DFT results

r²SCAN+rVV10 with HSE06 band edges predicts that the NiTiO3(0001) (R-3)/AlSb(111)A (F-43m) interface, coincidence cell 2 has a valence offset (film less substrate) of -3.05 eV and a conduction offset (film less substrate) of -0.443 eV.
r²SCAN+rVV10 predicts that C2/m SrBi2O4(100) on P3221 SiO2(10-11), fit 2 has a work of separation of 0.826 J/m², a shortest distance across of 1.59 Å and an interface dipole of -2.57 eV.
HSE06 with spin–orbit coupling gives In0.6875Ga0.3125As/InAs0.25P0.75 on In0.5Al0.5As(001) an electron barrier from the first layer into the second of 0.295 eV, a hole barrier from the first layer into the second of 0.323 eV, a calculated first layer's gap of 0.479 eV and a calculated second layer's gap of 1.10 eV.
r²SCAN+rVV10 gives 1L GeS supported on NiTe2 a unrelaxed work of separation of 0.360 J/m², a spacing of 3.19 Å, a work function of the contact of 4.65 eV and a change of vacuum level on adding the sheet of -0.0840 eV.
r²SCAN+rVV10 with HSE06 band edges predicts that MgAs4(100) (P41212) contacted by YGa2(10-11) (P6/mmm), coincidence cell 2 (remark: this method failed a lab check: a barrier's change between two metals on one substrate) has an electron barrier of 0.817 eV and a hole barrier of 0.585 eV.
r²SCAN+rVV10 gives TiSi(110) (Pnma) on Nb3Pt(100) (Pm-3n), coincidence cell 3 a work of separation of 3.79 J/m², a shortest distance across of 2.37 Å and a contact potential of 0.326 eV.
HSE06 gives calcite-type GaBO3 [R-3c] a calculated least direct gap of 6.26 eV and a calculated band gap with spin-orbit coupling of 6.25 eV.
r²SCAN+rVV10 gives HfTe3(001) (P21/m) on CdSe(11-20) (P63mc) (remark: this method failed a lab check: work of separation) a work of separation of 0.227 J/m².